Computed values

| Crystal | Space group | System | Theory | Remark | Result |
|---|---|---|---|---|---|
| Si(100) 2×1 with both atoms of every dimer bearing one H | - | etch step I(g) → I (on its neighbour Si), with the surface's Si-Si (the named bond) parted, and Si-H formed (the first reaction of I• near the Si-Si dimer bond of (*Si)2(*SiH)SiI), simulation cell with a 1.18 nm² cross-section parallel to the surface | r²SCAN+rVV10 | this method missed its lab check on barriers; a barrierless path may exist; another bond may react more easily; semilocal DFT tends to lower or remove radicals' barriers; the etchant has already bound at the start; the saddle may be that of another motion | activation barrier (from the start of the path) 0.03 eV; overall barrier (largest rise from any state to a later one) 0.03 eV |
| amorphous InGaZnO4 slab bearing 6.9 OH per square nanometer of surface | - | band of the bend of OH bonded to Ga and In (one mode per cell) at the reacting site before the step O-HfCl3* + H2O → O-HfCl2(OH)* + HCl (earlier: HfCl4 binds at O-H and loses Cl as HCl), cell covering 1.2 square nanometres | PBEsol | such values missed their lab check in r2SCAN+rVV10; one small patch, and a learned potential made the glass; other bonds also changed, which the equation doesn't show | harmonic wavenumber 921 cm-1 |
| single W adatom on the Cu(100) surface alloy with 25 at.% Ge in the outermost layer | - | - | r²SCAN+rVV10 | the adatom is metastable, as it's lower once it enters or rearranges the surface; functionals disagree on its spin; the added element's arrangement is assumed | distance to the nearest Ge atom (at its lowest site) 2.47 Å; height above the clean surface's outermost atom (at its lowest site) 1.60 Å; Bader charge (at its lowest site) 0.27 e; magnitude of its Hirshfeld spin moment (at its lowest site) 3.16 μB |
| Ga2O3 in the amorphous state | - | O atom (bonded to 3 Ga at 1.84 to 1.92 Å), sample 6, generated by quenching, no defect introduced | HSE06 on r²SCAN geometries | such values missed their lab check; a learned potential made the glass | quadrupole coupling C_Q of ¹⁷O 5.44 MHz |
| SiOCN (amorphous, 11 at% H, model formula Si40O40N18C10H14) | - | reaction Si-O + CH3OH → Si-OCH3 + H-O of one molecule with one Si-O bond, selected typical bond: 1.62 Å, target Si coordination: 2 O and 2 N, leaving O coordination: 2 Si, bond angle at that O: 130°, reported for the transition state | r²SCAN+rVV10 | the glass is a bond-switching model | imaginary wavenumber with the rest of the glass held still 194 cm-1; distance from the attacked Si to the leaving O 2.01 Å; distance from the attacked Si to the molecule's O 1.78 Å; distance from the molecule's O to the transferred H 1.39 Å; distance from the leaving O to the transferred H 1.04 Å |
| reaction Al(CH3CH(CH2)CH3)(Me-amd)* → Al(Me-amd)* + CH3CH(CH2)CH3* on Al-terminated NiAl(100) | - | Me-amd: N,N'-dimethylacetamidinate | r²SCAN+rVV10//rev-vdW-DF2 | the same calculation in rev-vdW-DF2 missed its lab check | activation barrier from the adsorbed reactant 1.77 eV |
| monoclinic ZrO2(001) bearing 7.5 bridging OH per nm² (hydroxylated) | - | reaction O-AlMeCl* + H2O → O-AlCl(OH)* + CH4 (co-reactant's ligand exchange; following O-H* + AlMe2Cl → O-AlMeCl* + CH4; the grafted Al is bonded to two O and one OH of the surface), calculated in a cell of 1.07 square nanometers | HSE06-D3(BJ)//r²SCAN+rVV10 | - | calculated gap of the thin slab with its surface states (before the step) 4.61 eV; highest occupied level of the slab (before the step, relative to vacuum) -7.41 eV; lowest unoccupied level of the slab (before the step, relative to vacuum) -2.80 eV; calculated gap of the thin slab with its surface states (at the transition state) 4.47 eV; calculated gap of the thin slab with its surface states (after the step, with any gaseous product gone) 5.23 eV; highest occupied level of the slab (after the step, with any gaseous product gone, relative to vacuum) -8.03 eV |
| otherwise clean GaAs(001)-c(4×4)β | - | reaction C(CH3)3* → H* + CH2C(CH3)2(g) (β-hydride elimination; the group's β H atom goes to a surface As atom that is two bonds from its site) at the two atoms of one dimer (As-C(CH3)3 and bare As), the dimer is the middle one of its block, 1.28 nm² cell | r²SCAN+rVV10 | not checked against measurements; a higher saddle may lie on the way; the saddle covers only part of the step | activation barrier 1.36 eV |
| amorphous Ta2O5 | - | reaction Ta-O + CH3OH → Ta-OCH3 + H-O of one molecule with one Ta-O bond, mean over 3 typical bonds | r²SCAN on r²SCAN+rVV10 geometries | barely checked against measurements; a learned potential made the glass; probably about 0.2 eV too low, to judge by coupled cluster on molecules; the search is unsure in glasses with a metal; at some sites the attacked bond doesn't fully break; a higher saddle may lie on the way; the search may have missed a lower form; at some sites it includes a lasting rearrangement of the glass | transition-state energy (relative to the free gas and the empty glass) 2.50 eV |
| a-In–Ga–Zn–O with cation ratio In:Ga:Zn = 2:1:1 | - | O atom (bonded to 3 In; 2.81 Å from the defect) at an O vacancy holding one H (charge +1; as H on metal; the missing O was bonded to 3 In and 1 Zn; nearest metals In at 2.0 Å, Zn at 2.0 Å, In at 2.3 Å, In at 2.4 Å and Ga at 3.2 Å) | r²SCAN | not checked against measurements; a learned potential made the glass; without the cell's charged background, about 0.2 eV higher per unit of positive charge; with the core hole its sign may differ | initial-state O 1s binding-energy shift (relative to its element's mean in the defect-free film) -0.29 eV; initial-state O 1s binding-energy shift (relative to the same atom without the defect) 0.31 eV |
| amorphous In2O3 | - | O atom (bonded to 3 In at 2.02 to 2.15 Å), defect-free, quenched sample 6 | HSE06 on r²SCAN geometries | such values missed their lab check; a learned potential made the glass | quadrupole coupling C_Q of ¹⁷O 4.58 MHz |
| amorphous Al2O3 with an amorphous ZrO2 overlayer | - | Zr atom (bonded to 6 O at 2.06 to 2.26 Å; 2.4 Å from the defect's centre; 4.7 Å into the amorphous ZrO2 from the interface) at an O vacancy (charge +2; 5.7 Å into the amorphous ZrO2 from the interface) in a stack | r²SCAN ΔSCF on HSE06 geometries | atoms' shifts narrowly missed their lab check; one small model of the interface; includes a wider rearrangement of the stack | core-level Zr 3d binding-energy shift (relative to the same atom without the defect) 0.47 eV |
| first transition state for H3PO4-assisted hydrolysis of the Si–Ge bond in SiH(GeH3)2-GeH3 (SiGe cluster model) in aqueous solution | - | 3 further explicit waters, etchant at 1 mol/L, direct path with no adduct; at this point: Si-O forms, Si-Ge breaks and 2 H transfers | ωB97M-V/SMD//B3LYP-D4 | - | Si-Ge Wiberg bond order (bond to the leaving group) 0.24; intrinsic atomic orbital charge on the central Si 0.65 e; intrinsic atomic orbital charge on the leaving Ge -0.33 e; Si-O Wiberg bond order (forming bond) 0.59 |
| reaction HfH(cyclo[CCHCHCHCH])(NH)Cl* → HfH(NH)Cl* + cyclo[CCHCHCHCH]* on Hf/N-terminated HfN(100) | - | - | rev-vdW-DF2 | this method missed its lab check; the saddle has no imaginary mode on a rigid slab; an earlier saddle may be higher | activation barrier from the adsorbed reactant 1.08 eV |
| a-In–Ga–Zn–O with cation ratio In:Ga:Zn = 2:3:1 | - | O atom (neighbours Ga at 1.83 Å (which has 4 O), Zn at 1.89 Å (5 O), In at 2.16 Å (5 O); 2.97 Å from the defect) at an O vacancy (charge 0; the missing O was bonded to 2 In and 1 Ga; nearest metals Ga at 1.5 Å, In at 2.4 Å, In at 2.5 Å, Zn at 2.9 Å and Ga at 2.9 Å) | LAK with a full core hole on r²SCAN geometries | such values missed their lab check; a learned potential made the glass | shift of the onset of the O K-edge absorption (relative to the same atom without the defect) -0.16 eV; shift of the centroid of the O K-edge absorption (relative to the same atom without the defect) -0.02 eV |
| cubic nickel disilicide | Fm-3m | vacancy-assisted Sb migration, replacing silicon, with a silicon-site vacancy as its partner | PBEsol on r²SCAN geometries | the same calculation in r2SCAN missed its lab check; an upper bound | activation energy of diffusion at a fixed vacancy concentration 0.70 eV |
| five-coordinate site of ScF3(100) | - | ligand transfer F* + SiCl(CH3)3 → Cl* + SiF(CH3)3, which hands Cl to a top Sc atom (originally bonded to 5 F), simulation cell with a 1.62 nm² cross-section parallel to the surface | rev-vdW-DF2//r²SCAN+rVV10 | not checked against measurements | adsorption energy before reaction (negative if bound) -0.89 eV; reaction energy (from the separated reactants to the separated products) -0.23 eV; reaction energy (from the separated reactants to the adsorbed products, before desorption) -0.94 eV; desorption energy of the gaseous product 0.71 eV |
| the aqueous half-reaction [WOCl2(OH)(H2O)2] + e⁻ ⇌ [WCl2(OH)3(H2O)]⁻ | - | - | ωB97M-V/SMD//B3LYP-D4 with no outer waters and a literature proton hydration energy | this method missed its lab check; the method's mean absolute error on like measurements is 0.49 V | standard reduction potential vs SHE -0.49 V |
| ZrO2:Nd (Pca2₁, 6.25% cation-site substitution, 1.56% of O sites vacant for charge balance) | - | Zr30Nd2O63 SQS (one configuration), (001) film, in-plane strain -2% biaxial, single domain, long axis labelled 1, polarization axis labelled 3 with its sense taken from the fluorite parent | r²SCAN | not checked against measurements | elastic constant C11 395 GPa; elastic constant C22 363 GPa; elastic constant C33 388 GPa; elastic constant C23 137 GPa; elastic constant C13 127 GPa; elastic constant C12 173 GPa |
| amorphous ternary oxide containing indium and zinc in a mole ratio of 5 to 1 | - | O atom (bonded to 3 In at 2.09 to 2.10 Å), sample 3, generated by quenching, no defect introduced | r²SCAN | such values missed their lab check; a learned potential made the glass | quadrupole coupling C_Q of ¹⁷O 5.08 MHz; field-gradient asymmetry η 0.49 |
| reaction SiH3CH3* → CH3* + SiH3* on Si-terminated MnP-type RhSi(011) (axes b < a < c) precovered with 20.2 Rh per nm² | - | 1.58 nm² of surface per periodic cell | harmonic transition-state theory on r²SCAN+rVV10//rev-vdW-DF2 | the same calculation in rev-vdW-DF2 missed its lab check on clean surfaces' barriers; the path may rise further; only an estimate, as no saddle converged; further bonds break past the saddle | log10 of the backward rate constant in s⁻¹ (300 °C, per site at unit coverages) -2.2; log10 of the reaction probability per collision from the gas (300 °C) 0.0 |
| a single Ag adatom on Pt(111) under 1.5% of biaxial tension | - | - | transition-state theory on r²SCAN+rVV10 with PBEsol's prefactor | not checked against measurements; the slab's magnetism may be an artefact; only a scale, as the barrier is under 3 kT | rate per path of hopping in the easiest direction (400 °C) 1.6e+11 s⁻¹ |
| aqueous oxidation of the Si-Ge bond of SiH2-Ge on an edge of a ten-atom cage cut from silicon and capped with H, as on a (100) face, with Si elsewhere (a cluster model of SiGe) by peracetic acid | - | concerted oxidation with 3 additional explicit waters, etchant concentration 1 mol L⁻¹ | PBE0-D3(BJ)/SMD//B3LYP-D4 | this method missed its lab check; a structure keeps a stray imaginary mode; ωB97M-V's barriers for Ge and SiGe are far above those from measured etch rates | Gibbs energy barrier at 25 °C (largest rise from the reactants or any minimum reached first) 102.0 kJ/mol; log10 of the Eyring rate per bond in s⁻¹ (25 °C, 1 mol/L of etchant) -5.1 |
| fluorinated wurtzite ZnO(10-10), with 11.9 F per nm² | - | Mo atom (bonded to 2 O and 2 Cl, and to O and F of the surface) of intact adsorbed MoO2Cl2, coverage 0.75 per nm² | HSE06 ΔSCF on r²SCAN+rVV10 geometries | its lab check passed, but had no case like this; the surface is metastable, as it has a lower form; partly dissociated, with a bond stretched by over 18%; its calibration, in a metal, may not carry over; at best metastable, as a reacted form is lower; a bond of the surface opens; less sure, as electrons probably drifted into a level that the hole pulls down; functionals disagree widely; less sure for a transition metal in a compound | core-level Mo 3d5/2 binding energy (from the vacuum level of the adsorbate-free surface, calibrated to one measured line) 240.21 eV |